First-principles data

At the SevenNet-l3i5 (machine-learned potential) level, MnNi2Al3 (P4/mmm) (remark: not the ground state) shows a Hill shear modulus of 62.64 GPa, a Hill Young's modulus EH of 167.7 GPa, an elastic constant C11 of 242.9 GPa, an elastic constant C12 of 145.3 GPa, an elastic constant C13 of 150.8 GPa and an elastic constant C33 of 191.5 GPa.